1. silver(II) sulfate (I-4, No. 82), selenium-for-oxygen substitution (Se<sub>O</sub>), 1 in 16: DFT (r2SCAN) DOS within ~0.4 eV of E<sub>F</sub> 0.312 states/eV per atom
2. CaZnAl intermetallic (C2/m, No. 12), neutral zinc antisite on the aluminum site (Zn<sub>Al</sub>), 36-atom cell, from the pure elements: SevenNet-l3i5 (machine-learned potential) E<sub>f</sub> 0.12 eV
3. Mn<sub>5</sub>FeCo<sub>6</sub> intermetallic (Cmmm, No. 65): r2SCAN+rVV10 (remark: doubtful: it includes the strain energy of another functional's geometry) ΔE<sub>f</sub> -0.19 eV atom⁻¹
4. Y<sub>4</sub>SeS<sub>2</sub> (R-3m, No. 166), (11-20) surface plane, 3.8 Å film: BEEF-vdW (remark: doubtful: it includes the strain energy of another functional's geometry) surface energy σ 1.03 J/m2
5. LaYRhCu (F-43m): OFR2 (remark: doubtful: it includes the strain energy of another functional's geometry) ΔE<sub>f</sub> -0.43 eV atom⁻¹
6. Ge6SiC (Cm): DFT (r2SCAN) lattice parameter a 12.58 Å, unit cell dimension b 3.763 Å, unit cell dimension c 6.602 Å, ρ 5.136 g/cm³, average distance from each atom to its closest neighbor 2.221 Å, interaxial angle β in the conventional cell 100.1 deg
7. magnesium selenate (Pnma, No. 62), bromine-for-oxygen substitution (Br<sub>O</sub>) (site 3 of 3), 1 in 32: r2SCAN+D4 M<sub>tot</sub> per cell 1 μ_B, largest single-site spin moment (m<sub>max</sub>) 0.322 μ_B
8. CsCrSe<sub>2</sub> (cesium chromium selenide) (R-3m, No. 166): DFT (r2SCAN) calculated energy band gap 1.33 eV